Computed values

compound & symmetry & system & theory & remark & result \\
\hline
SbI3Cl8 & P-1 & Se_I defect (next to 2 I), 8.33% Se doping & PBE+D3(BJ) & - & net spin moment of the cell 1 μB; largest spin moment on one atom 0.174 μB \\
Sb4S3SeTe2 & - & Sn substituting for Sb (site 3 of 4) in a sheet, 1 in 16 & PBEsol & doubtful & net spin moment of the cell 0.977 μB \\
Y2Sc2InN5 & R3m & Si_N defect (site 3 of 5), 1 out of 15 & r2SCAN & - & net spin moment of the cell 1 μB; largest spin moment on one atom 0.253 μB \\
Al2SeS & R3m & Br substituting for S (site 1 of 2), 1 in 8 & PBE+D3(BJ) & doubtful: the moment doesn't fit the electron count, so bands are partly filled on this k-mesh & net spin moment of the cell 0.875 μB; largest spin moment on one atom 0.047 μB \\
In2Ga3P5 & R3m & Hg_In defect (site 2 of 2), 25% Hg doping & PBEsol & doubtful: the moment doesn't fit the electron count, so bands are partly filled on this k-mesh & net spin moment of the cell 0.504 μB; largest spin moment on one atom 0.211 μB \\
wurtzite AlN & P63mc & C substituting for N, 12.5% C & PBEsol & - & net spin moment of the cell 1 μB; largest spin moment on one atom 0.304 μB \\
Ba2SrO3 & P-3m1 & La_Ba defect, 25% La doping & PBE+D3(BJ) & doubtful & net spin moment of the cell 0.158 μB; largest spin moment on one atom 0.019 μB \\
KMgP & Cmme & neutral H_i defect, -4.5% biaxial epitaxial strain on (110) (ordered-phase indexing), 24-atom simulation cell & AM05 & doubtful & net spin moment of the cell 0.961 μB \\